Computed values

1. Ag2InGaTe2Se2 (space group C2), wavelength: 450, thickness: 2000, diameter: 20, bias: 3, gap: HSE06, bands: semilocal: a photodiode's simulation (drift-diffusion, with HSE06's gap and AMSET on r2SCAN's bands) photodiode 3 dB bandwidth 22.03 GHz, photodiode quantum efficiency (QE) at 450 nm 100 %, efficiency-bandwidth product 22.03 GHz, photodiode saturation current density 1183.7 A/cm²
2. ScB3O6 (space group C2): HSE06 hybrid DFT computed VBM–CBM gap 6.20 eV
3. Sc4SbTe4 (space group I4/m): r2SCAN+rVV10 formation energy per atom -1.30 eV per atom
4. YZr2N3 (space group P-3m1), spin-orbit: if heavy: phonons alone in r2SCAN, at 300 K ρph(300 K) from r2SCAN with any SOC correction 18.88 micro-ohm cm, electron mean free path λ at room temperature (r2SCAN, with any SOC correction) 6.4 nm
5. alpha-ThSi2-type lanthanum digermanide: r2SCAN meta-GGA mass density 6.52 g cm⁻³, ΔE vs. competing phases 12 meV atom⁻¹, cohesive energy of the solid 4.64 eV per atom, total DOS at the Fermi energy 0.39 per eV per atom; vs lab value: density 7.059 g/cm³ (α-ThSi2 type, pycnometric)
6. C14Cl2F8 (space group P21/c): r2SCAN+D4 formation energy per atom -0.57 eV per atom
7. YPdAl4Ge2 (space group R-3m): r2SCAN meta-GGA mass density 4.81 g cm⁻³, ΔE vs. competing phases -53 meV atom⁻¹, cohesive energy of the solid 4.41 eV per atom, total DOS at the Fermi energy 0.19 per eV per atom
8. LuCuS2 (space group P63/mmc), (0001) surface: r2SCAN meta-GGA (remark: may be polar) E_surf 1.65 J/m²